HISS run on Al6PAs5(100) surface (#5), 17.9 Å thin film finished: ionization potential (IP) = 6.19 eV
HISS run on Pd3Au8(001) surface (#12), 9.9 Å thin film finished: calculated VBM–CBM gap = 0.00 eV
r²SCAN+D3(BJ) run on Zr3TiO8 (#215), niobium replacing titanium (Nb_Ti), 1 of 4 replaced (remark: doubtful: the run may have ended in a false, metastable or unconverged electronic or spin state) finished: largest local spin magnetic moment μ_spin = 0.495 Bohr magnetons
PBEsol run on Hf4GaGeB2 (#38) finished: cell volume per atom = 16.9 Å3/atom
PBEsol run on Ga4N3As (Cm), (010) surface, 6.7 Å film finished: ionization potential (IP) = 5.26 eV
PBEsol run on Ag2AlBO4 (I-4) finished: lowest zone-centre optic mode frequency (negative when imaginary) = 73.01 1/cm
SG4 run on Co2NiCuAl4 (#25), rhodium replacing cobalt (Rh_Co) (site 1 of 2), 1 of 8 replaced finished: electronic density of states near the Fermi level (within about 0.4 eV) = 0.411 states/eV per atom
r2SCAN run on Ca3Mg4Y2(11-20) surface (#164), 11.0 Å thin film finished: mean nearest-neighbour distance = 3.252 Å, vertical distance between the film's topmost and bottommost nuclei = 8.637 Å, shortest interatomic distance = 3.167 Å
PBEsol run on Ta2MoSi2(100) surface (#127), 9.8 Å thin film finished: electronic density of states near the Fermi level (within about 0.2 eV) = 0.488 states/eV per atom
PBEsol run on CoAu5In4(010) surface (#8), 4.4 Å thin film finished: electronic density of states near the Fermi level (within about 0.2 eV) = 0.565 states/eV per atom
r2SCAN run on SmScSi (#139) finished: net magnetic moment μ = 2.03 μB/atom
optB88-vdW run on Pd5HgAs (#123) finished: electronic density of states near the Fermi level (within about 0.4 eV) = 0.435 states/eV per atom
PBEsol run on Cs2TlH3F6 (#12) (remark: doubtful) finished: conduction-band effective mass = 1.99 m₀
HSE06 run on stannite-type Cu2CdSnTe4 finished: calculated max. energy gap near EF = 0.737 eV, calculated HOMO-LUMO energy gap ΔEHL = 0.737 eV
TPSS run on Ti2TaNbRu2Al10 (#139) finished: cell volume per atom = 15.3 Å3/atom
r²SCAN+D3(BJ) run on Hf3TiS8 (#166), nanosheet, thickness of 2 layers finished: calculated minimum direct band gap = 0.963 eV